FeIrO₆Pd in P3̄1c, 193Ir Mössbauer spectrum by r2SCAN -> Ir isomer shift relative to Ir metal 0.09 mm/s, electric quadrupole splitting at the iridium nucleus 1.93 mm/s, principal EFG component Vzz at the Ir site 12.5 ×10²¹ V/m², EFG asymmetry parameter η at the Ir site 0.00
Ba6IrPd2 in Pnnm, 193Ir Mössbauer spectrum by r2SCAN -> Ir isomer shift relative to Ir metal 3.12 mm/s, electric quadrupole splitting at the iridium nucleus 0.71 mm/s, principal EFG component Vzz at the Ir site 4.58 ×10²¹ V/m², EFG asymmetry parameter η at the Ir site 0.24